| compound | system | functional | e²qQ/h of ²⁷Al [MHz] | quadrupole asymmetry parameter | Voronoi spin population of the atom [electrons] | net p-electron spin within the atom's projector augmented-wave sphere [electrons] | integrated d spin density inside the atomic PAW sphere [electrons] |
|---|---|---|---|---|---|---|---|
| w-aluminium nitride | C-Y pair (CN–YAl), charge 0, spin 1/2, about C3v symmetry, nucleus: Al with 4 N at 1.88 to 1.89 Å, 4.19 Å from the atom with the most spin, mean of 6 alike | HSE | 1.17 | 0.55 | 0.002 | 0.001 | 0.001 |